Calculated properties

- orthorhombic Cu2Bi2HfO4SeS (Cmcm, orthorhombic): r2SCAN (remark: doubtful: the cell and its end members may not have kept one structure) mixing energy relative to Cu2Bi2HfO4Se2 and Cu2Bi2HfO4S2 in the I4/mmm structure 2.953 meV atom⁻¹